With GGA-PBEsol, we obtain for NaNCO (No. 160) (+2.4% (0001) biaxial strain, out-of-plane dimension fixed) (remark: without LO-TO splitting) a maximum zone-center phonon frequency (no LO-TO splitting) of 2253 cm⁻¹.

Calculations on NiGe2 (No. 12) with PET-OMat-S (machine-learned potential) (remark: without LO-TO splitting) yield a maximum zone-center phonon frequency (no LO-TO splitting) of 258 cm⁻¹.

With PET-OMAD-S (machine-learned potential), we obtain for V3Cu (No. 221) (remark: without LO-TO splitting) a maximum zone-center phonon frequency (no LO-TO splitting) of 298 cm⁻¹.

Calculations on C10H2I2O2S2 (No. 14) (under 4.5 GPa pressure) with r2SCAN+D3(BJ) (remark: without LO-TO splitting) yield a maximum zone-center phonon frequency (no LO-TO splitting) of 3229 cm⁻¹.